Simulation summary

| crystal | space group | theory | result |
|---|---|---|---|
| K2GeO2 | P-1 | r2SCAN | CBM effective mass 1.00 m0 |
| Li3Tm3ZrS8 | R-3m | r2SCAN shifted to the HSE06 gap | real part of the refractive index at 589 nm with the electric field perpendicular to c 2.62; index of refraction along c at a wavelength of 589 nm 2.42 |
| K2Yb2BiP | P4mm | HSE06 | calculated minimum direct band gap 1.40 eV; calculated band gap with SOC 0.91 eV; calculated direct band gap with SOC 0.94 eV |
| FeVO3 | P21/c, monoclinic | r2SCAN+U | conduction-band density-of-states effective mass 11 m0; NC (300 K) 8.9e+20 per cm³; energy separation to the next conduction band of the same spin 0.00 eV; effective mass of holes 27 m0; hole DOS mass mdh 13 m0; effective valence band density of states (300 K) 1.2e+21 per cm³ |